Simulation summary

We ran r2SCAN on Mn1 Pt6 Rh2 (C2/m) (remark: not the ground state; doubtful) and found that its E$_{form}$ is -0.21 eV atom⁻¹.

We ran PBEsol on Hf1 Se6 Sn1 Zr1 (P3m1) and found that its a-axis length is 4.687 Å, its unit cell dimension c is 11.51 Å, its crystal density is 6.539 g/cc and its avg. NN distance r$_{NN}$ is 2.729 Å.

We ran PBEsol on tungsten digermanide (WGe$_2$) (Fddd) (constrained to the TiGe$_2$ lattice) and found that its avg. NN distance r$_{NN}$ is 2.610 Å and its average distance from the W site to its 10 nearest neighbors is 2.765 Å.

We ran r2SCAN on ilmenite zinc metastannate (+1% axial strain along [0001] at fixed cross-section) and found that its avg. NN distance r$_{NN}$ is 2.041 Å, its minimum distance from Zn to its nearest neighbors is 2.039 Å and its distance from Zn to its farthest first-shell neighbor is 2.306 Å.

When Cr1 F6 In1 (R$\bar{3}$) is calculated with HSE06, the calculated band-gap energy is 5.14 eV.

We ran BLYP+D3(BJ) on As3 B4 Ga1 P1 Sb1 (P1) (at 3 gigapascals) and found that its harmonic mean of the directional hole effective masses is 0.238 m0.

We ran MACE-MPA-0 (machine-learned potential) on S1 Se1 Te4 Zn6 (P3m1) and found that its compression modulus is 47 GPa.

When CdZnSnO4 (Pmma) (-1% uniaxial strain along [001]) is calculated with MS2, the calculated direct gap E$_g$,dir is 0.852 eV.

We ran PET-OMAD-S (machine-learned potential) on Co6SiGe3 (Cm) (-3.6% uniaxial strain along [001]) and found that its strain energy is 12.60 meV per atom and its stress along the uniaxial loading direction (positive for tension) is -9.336 GPa.

We ran PBEsol+DMFT on Al6 Ga2 Rh1 (P$\bar{6}$2m) and found that its largest screened d-shell local moment in the paramagnetic phase is 0.012 Bohr magnetons, its maximum instantaneous local moment of a d shell is 1.079 Bohr magnetons and its quasiparticle mass renormalization is 1.005.

When Hg1 Mg1 Te4 Zn2 (Amm2) (ε$_{biax}$ = -1% in the (010) plane) is calculated with HSE06, the a-axis length is 4.420 Å, the unit cell dimension b is 8.973 Å, the unit cell dimension c is 12.62 Å, the crystal density is 5.746 g/cc, the avg. NN distance r$_{NN}$ is 2.697 Å and the minimum distance from Mg to its nearest neighbors is 2.768 Å.

We ran MACE-MPA-0 (machine-learned potential) on Al7 Ca1 Sr2 (P$\bar{4}$m2) (remark: without LO-TO splitting) and found that its top zone-centre optical mode is 313 cm⁻¹.